* Zr$_{3}$IrRh$_{2}$Zn$_{3}$ (space group P31m), neutral nitrogen interstitial defect, 27-atom supercell, elemental reference states: HSE06 (remark: doubtful: it includes the strain energy of another functional's geometry) defect formation energy -1.34 eV
* CrPt$_{5}$, film, in (010) orientation,, thickness t ≈ 12 Å: PBEsol work function 5.46 eV
* HfTiN(001) surface (space group C2/m), film thickness 14.5 Å: PBEsol work function 3.82 eV
* cubic BaZrO3 (space group Pm-3m), Y substituting for Ba, 1 in 8: HSE06 (remark: doubtful: it includes the strain energy of another functional's geometry) energy of substitution 1.87 eV
* Au$_{3}$In$_{3}$Sb (space group R$\bar{3}$), substitutional tin impurity at the indium site, 1-in-12 replacement: HSE06 near-Fermi-level density of states (DOS, window half-width ≈ 0.4 eV) 0.324 states/eV per atom
* stannite copper cadmium germanium selenide (space group I$\bar{4}$2m), substitutional zinc impurity at the copper site, 1-in-8 replacement: r²SCAN theoretical widest gap in the density of states around E$_{F}$ 0.496 eV, theoretical energy gap between occupied and unoccupied states 0.000 eV [expt.: undoped Cu2CdGeSe4 (α, stannite type, I-42m): band gap = 1.2 eV]
* uranyl fluoride (UO$_{2}$F$_{2}$) (space group R$\bar{3}$m), substitutional nitrogen impurity at the oxygen site, 1-in-14 replacement: rVV10 net magnetic moment of the simulation cell (spin only) 1 μ_B, highest spin magnetic moment among all atomic sites 0.427 μ_B
* Cd$_{2}$InSbO$_{6}$ (space group R3), substitutional aluminum impurity at the cadmium site (3-fold site), 1-in-6 replacement: r²SCAN length of lattice vector a 5.479 angstrom, lattice constant c 14.44 angstrom, doped-site bond distance d$_{avg}$, averaged over the 3 nearest neighbours 1.957 angstrom, per-atom volume change ΔV/V$_{0}$ -0.598 %
* Ti10Ga6C (space group P-31m), Zn substituting for Ga, 1 in 18: r²SCAN length of lattice vector a 7.584 angstrom, lattice constant c 5.289 angstrom, doped-site bond distance d$_{avg}$, averaged over the 12 nearest neighbours 2.832 angstrom, per-atom volume change ΔV/V$_{0}$ -0.038 %
* TiW$_{4}$ (space group I4/m): BLYP near-Fermi-level density of states (DOS, window half-width ≈ 0.2 eV) 0.563 states/eV per atom
* Ti$_{2}$TaW$_{3}$N$_{6}$ (space group Pmm2), neutral tantalum-on-tungsten antisite (site 2 of 2), 24-site supercell: HSE06 near-Fermi-level density of states (DOS, window half-width ≈ 0.4 eV) 0.086 states/eV per atom
* Nb4Ru8Li3In (space group Pm-3m): revTPSS (remark: doubtful: it includes the strain energy of another functional's geometry) formation energy per atom -0.02 eV per atom
* KNaO (space group Cmmm): PBEsol ΔH$_{mix}$ relative to K$_{2}$O (P42/mnm) and Na$_{2}$O (P42/mnm) 13.39 meV atom⁻¹
* EuHg (space group Pm$\bar{3}$m), neutral mercury vacancy, 32-site supercell: r²SCAN spin polarization near the Fermi level 70.89 %, net magnetic moment of the simulation cell (spin only) 115 μ_B, highest spin magnetic moment among all atomic sites 6.978 μ_B
* ScGeSb3Te7 (space group P3m1), neutral Ge-on-Te antisite (site 2 of 7), 36-atom cell, from the pure elements: r²SCAN (remark: doubtful: it includes the strain energy of another functional's geometry) defect formation energy 1.49 eV
* Rb$_{2}$GeCl$_{4}$Br$_{2}$ (space group I4/mmm), neutral germanium vacancy, 36-atom supercell, elemental reference states: HSE06 (remark: doubtful: it includes the strain energy of another functional's geometry) defect formation energy 7.04 eV
* TaAs2, (101) film, about 10 Å thick, with Ge for the outermost As: LDA work function 4.84 eV
* LaPbSbO6 (space group P312), (11-20) surface, 8.2 Å film: HISS valence band maximum below the vacuum level 8.34 eV
* VRh$_{5}$, film, in (010) orientation,, around 11 angstroms thick, outermost rhodium swapped out for ruthenium: PBEsol work function 4.82 eV
* ordered Cd$_{0.8}$Zn$_{0.2}$S$_{0.2}$Te$_{0.8}$ (space group Imm2): PBEsol directionally averaged hole effective mass (harmonic mean) 0.153 m₀, G$_{Hill}$ 16.05 GPa, Young's modulus (Voigt–Reuss–Hill average) 43.18 GPa, polycrystalline Poisson's ratio ν (Hill average) 0.345, aggregate compressional wave velocity V$_{P}$ 3.456 km s⁻¹
* HfCoNiIn (space group F$\bar{4}$3m), substitutional iron impurity at the nickel site, 1-in-8 replacement: PBEsol+DMFT max. long-lived d moment (PM state) 0.732 μ_B, largest equal-time local magnetic moment of any d shell 1.817 μ_B
* CsBe$_{2}$I$_{5}$ (space group C2), substitutional bromine impurity at the iodine site (site 1 of 3), 1-in-20 replacement: HSE06 length of lattice vector a 12.01 angstrom, b lattice parameter 6.307 angstrom, lattice constant c 8.474 angstrom, doped-site bond distance d$_{avg}$, averaged over the 2 nearest neighbours 2.232 angstrom, per-atom volume change ΔV/V$_{0}$ -0.813 %
* RhCo2NiAl4 (space group R-3m): LDA (remark: doubtful: it includes the strain energy of another functional's geometry) formation energy per atom -0.74 eV per atom
* TiNbO$_{4}$(110) surface (space group I4$_{1}$md), film thickness 4.7 Å: PBEsol near-Fermi-level density of states (DOS, window half-width ≈ 0.2 eV) 0.607 states/eV per atom